According to GGA-PBEsol, Lu2Sc2Si3 [P-6m2] has a mean density of states in a window of roughly ±0.2 eV centred on E_F of 0.760 states/eV per atom.

According to GGA-PBEsol, fluorite-type PtSn₂ has a mean density of states in a window of roughly ±0.2 eV centred on E_F of 0.347 states/eV per atom, a mean Fermi velocity ⟨v_F⟩ of 8.809 10⁵ m/s, a ħω_p (directional average) of 5.860 eV and a product of resistivity and electron mean free path, averaged over directions of 13.97 10⁻¹⁶ Ω m².

At the PW91 level, intermetallic Cd₅Ga₃ [No. 47] (+3% equibiaxial strain in (010)) shows a mean density of states in a window of roughly ±0.2 eV centred on E_F of 0.353 states/eV per atom.

According to PBE+D3(BJ), TiSnS2Se2 [Pm] (on the lattice of HfSnS2Se2) has a mean density of states in a window of roughly ±0.2 eV centred on E_F of 0.260 states/eV per atom.

At the PBEsol+D3(BJ) level, SbGaSeTe₂ [No. 160] shows a mean density of states in a window of roughly ±0.2 eV centred on E_F of 0.189 states/eV per atom.

According to GGA-PBE, Hf₂Zr₂NbN₅ (hafnium zirconium niobium nitride) [No. 8] has a mean density of states in a window of roughly ±0.2 eV centred on E_F of 0.266 states/eV per atom.

At the GGA-PBE level, Pb₂Si₂CGe₃ [No. 38] shows a mean density of states in a window of roughly ±0.2 eV centred on E_F of 0.302 states/eV per atom.

According to GGA-PBE, intermetallic Ag₆AlPb [No. 25] has a mean density of states in a window of roughly ±0.2 eV centred on E_F of 0.275 states/eV per atom.